DFT results

Ba2CdAsBi (Cmc21), (110) surface, 4.6 Å film | HSE06 hybrid DFT | surface energy: 0.47 J/m²
Pt2B (P63/mmc), Mg substituting for Pt, 1 in 16 | r2SCAN meta-GGA | density of states within about 0.4 eV of the Fermi level: 0.389 states/eV per atom